spinel zinc thiochromite
functional: r2SCAN+D4
remark: the highest of several; with HSE06's ε∞
longitudinal-optical (LO) phonon frequency at the Brillouin zone center: 400 cm^-1

xenotime holmium orthophosphate
functional: r2SCAN+rVV10
remark: the highest of several in any direction
longitudinal-optical (LO) phonon frequency at the Brillouin zone center: 1194 cm^-1

wurtzite GaN [P63mc]
functional: hybrid DFT (HSE06)
remark: the highest of several in any direction
longitudinal-optical (LO) phonon frequency at the Brillouin zone center: 753 cm^-1
observed: zone-centre LO phonon = 734 cm⁻¹ (A1, Raman)

arcanite (potassium sulphate)
functional: BLYP
remark: the highest of several in any direction
longitudinal-optical (LO) phonon frequency at the Brillouin zone center: 1108 cm^-1

tetragonal bismuth oxide bromide [P4/nmm]
functional: r2SCAN+rVV10
remark: the highest of several in any direction
longitudinal-optical (LO) phonon frequency at the Brillouin zone center: 527 cm^-1

pyrope (Mg3Al2Si3O12)
functional: hybrid DFT (HSE06)
remark: the highest of several
longitudinal-optical (LO) phonon frequency at the Brillouin zone center: 1064 cm^-1

perovskite potassium magnesium trifluoride [Pm-3m]
functional: DFT-PBEsol
remark: the highest of several
longitudinal-optical (LO) phonon frequency at the Brillouin zone center: 552 cm^-1

cubic cobalt monoxide [Fm-3m]
functional: RPBE
remark: the same as its TO mode, since it is a metal in this method
longitudinal-optical (LO) phonon frequency at the Brillouin zone center: 293 cm^-1
observed: zone-centre LO phonon = 542 cm⁻¹ (NaCl structure)

tetragonal erbium orthophosphate
functional: r2SCAN+rVV10
remark: the highest of several in any direction
longitudinal-optical (LO) phonon frequency at the Brillouin zone center: 1197 cm^-1

cadmium silicon phosphide (CdSiP2) [I-42d]
functional: DFT (r2SCAN)
remark: the highest of several in any direction
longitudinal-optical (LO) phonon frequency at the Brillouin zone center: 503 cm^-1

K3YF6 [P21/c]
functional: r2SCAN+D3
remark: the highest of several in any direction
longitudinal-optical (LO) phonon frequency at the Brillouin zone center: 475 cm^-1

antimony selenoiodide (SbSeI) [Pnma]
functional: r2SCAN+D4
remark: the highest of several in any direction
longitudinal-optical (LO) phonon frequency at the Brillouin zone center: 224 cm^-1

2H-tungsten diselenide [P63/mmc]
functional: revPBE+D3
remark: the highest of several in any direction
longitudinal-optical (LO) phonon frequency at the Brillouin zone center: 307 cm^-1

spinel cadmium chromite
functional: r2SCAN+D4
remark: the highest of several; with HSE06's ε∞
longitudinal-optical (LO) phonon frequency at the Brillouin zone center: 694 cm^-1

spinel tricobalt tetroxide
functional: hybrid DFT (HSE06)
remark: the highest of several
longitudinal-optical (LO) phonon frequency at the Brillouin zone center: 745 cm^-1

sodium trititanate (Na2Ti3O7) [P21/m]
functional: r2SCANh
remark: the highest of several in any direction
longitudinal-optical (LO) phonon frequency at the Brillouin zone center: 977 cm^-1